Calculated properties

H3PO4-mediated Si–Ge bond hydrolysis in SiH(OH)2–GeH3 (SiGe cluster model) in water, 3 further explicit waters, etchant at 1 mol/L, associative path / r2SCAN-D4/SMD//B3LYP-D4 (remark: this method missed its lab check; in ωB97M-V/SMD it lies below a neighboring minimum, so is no barrier from that side) / Gibbs free energy of the first transition state (Si-O bond formation and H transfer) relative to the separated reactants at 25 °C 62.5 kJ/mol / Gibbs energy ΔG of transition state 3 (hydrogen transfer step) with respect to infinitely separated reactants at 25 °C 41.9 kJ/mol
oxidation of the Ga–N bond in the GaN cluster model GaCl2(H2O)-NH2 by Br2 in aqueous solution, 3 further explicit waters, etchant at 1 mol/L, multistep oxidation / ωB97M-V/C-PCM//B3LYP-D4 (remark: this method missed its lab check; no saddle was found, so a constrained structure stands in for it; includes the metal's uptake of water; the metal may hold too few waters) / relative Gibbs energy of TS1 (N-Br formation, 25 °C, separated reactants taken as zero) 83.7 kJ/mol
aqueous cleavage of the Sn-O bond of Sn(OH)3-OGa(OH)2(H2O) (a cluster model of an oxide of In, Ga, Zn or Sn, such as IGZO or ITO) by HF, 3 further explicit waters, etchant at 1 mol/L, a path on which the metal first binds the new group / LC-ωPBE-D3(BJ)/SMD//B3LYP-D4 (remark: this method missed its lab check; includes the metal's uptake of water; the metal may hold too few waters; forms with a further bridge, which can be much lower, were left out) / Gibbs free energy of the first transition state (Sn-F bond formation and H transfer) relative to the separated reactants at 25 °C -34.5 kJ/mol / ΔG(separated reactants → TS2) for Sn–O bond cleavage with transfer of hydrogen at 25 °C -45.3 kJ/mol
Si-Si bond of SiH(OH)-Si on an edge of an H-terminated ten-atom silicon cluster (a (100) surface model), oxidized by H2O2 in the presence of HCl in water, 3 further explicit waters, etchant at 1 mol/L, its parts already together, multistep oxidation / PBE0-D3(BJ)/SMD//B3LYP-D4 (remark: this method missed its lab check; in ωB97M-V/SMD it lies below a neighboring minimum, so is no barrier from that side) / Gibbs free energy of the first transition state (Si-O bond formation and H transfer) relative to the separated reactants at 25 °C 50.4 kJ/mol
NH3-mediated Ge–Si bond hydrolysis in GeH(OH)2–SiH3 (SiGe cluster model) in water, 3 further explicit waters, etchant at 1 mol/L, associative path / r2SCAN-D4/SMD//B3LYP-D4 (remark: this method missed its lab check; in ωB97M-V/SMD it lies below a neighboring minimum, so is no barrier from that side) / Gibbs free energy of the first transition state (Ge-O bond formation and H transfer) relative to the separated reactants at 25 °C 35.4 kJ/mol
Si(OH)3-H + H3O⁺(aq) (acid hydrolysis, Si–H cleavage), 3 further explicit waters, etchant at 1 mol/L, associative path / ωB97M-V/SMD//B3LYP-D4 (remark: this method missed its lab check; in ωB97M-V/SMD it lies below a neighboring minimum, so is no barrier from that side; probably too high, as the hydronium must stay beside the bond) / Gibbs free energy of the first transition state (Si-O bond formation and H transfer) relative to the separated reactants at 25 °C 61.4 kJ/mol
Si–N scission of a water-solvated silicon nitride cluster (Si(NH2)2(OH)-NH2) by H3PO4 in combination with the H3O⁺ cation, 3 further explicit waters, etchant at 1 mol/L, its parts already together, associative path / ωB97M-V/C-PCM//B3LYP-D4 (remark: this method missed its lab check; no saddle was found, so a constrained structure stands in for it) / relative Gibbs energy of TS1 (Si-O formation, 25 °C, separated reactants taken as zero) -21.1 kJ/mol
attack of aqueous HF2⁻, accompanied by NH4⁺, that breaks the Ge–Ge bond of the Ge cluster model GeH(GeH3)2-GeH3, 3 further explicit waters, etchant at 1 mol/L, its parts already together, direct path with no adduct / PBE0-D3(BJ)/SMD//B3LYP-D4 (remark: this method missed its lab check; no saddle was found, so a constrained structure stands in for it) / ΔG‡ of the first step (concerted Ge–F formation and Ge–Ge cleavage) measured from the separated reactants at 25 °C 163.6 kJ/mol
the aqueous cleavage of the Si-Si bond of SiF3-SiH2BH3⁻ (a cluster model of boron-doped silicon) by OH⁻, 3 further explicit waters, etchant at 1 mol/L, associative path / ωB97M-V/SMD//B3LYP-D4 (remark: this method missed its lab check; no saddle was found, so a constrained structure stands in for it; continuum solvation is poor at so high a charge) / Gibbs free energy of the first transition state (Si-O bond formation and H transfer) relative to the separated reactants at 25 °C 39.3 kJ/mol
the aqueous oxidation of the Si-Ge bond of SiF3-Ge(GeH3)3 (a cluster model of SiGe) by HO2⁻, 3 further explicit waters, etchant at 1 mol/L, multistep oxidation / ωB97M-V/C-PCM//B3LYP-D4 (remark: this method missed its lab check; no saddle was found, so a constrained structure stands in for it) / relative Gibbs energy of TS1 (Si-O formation, 25 °C, separated reactants taken as zero) 30.3 kJ/mol
the aqueous cleavage of the W-O bond of WO2(OH)-OWO2OH (a cluster model of WO3) by F⁻, 3 further explicit waters, etchant at 1 mol/L, a path on which the metal first binds the new group / PBE0-D3(BJ)/SMD//B3LYP-D4 (remark: this method missed its lab check; includes the metal's uptake of water; the metal may hold too few waters; forms with a further bridge, which can be much lower, were left out) / relative Gibbs energy of TS1 (W-F formation, 25 °C, separated reactants taken as zero) -29.7 kJ/mol / intermediate free energy referenced to the free reactants (bond not yet broken, entering group other than water bonded to the metal, 25 °C) -71.4 kJ/mol
breaking of the Si-O bond in a cluster model of SiO2, SiF3-OSiH3, on reaction with OH⁻ in the aqueous phase, 6 further explicit waters, etchant at 1 mol/L, associative path / LC-ωPBE-D3(BJ)/SMD//B3LYP-D4 (remark: this method missed its lab check; no saddle was found, so a constrained structure stands in for it) / Gibbs free energy of the first transition state (Si-O bond formation and H transfer) relative to the separated reactants at 25 °C 32.5 kJ/mol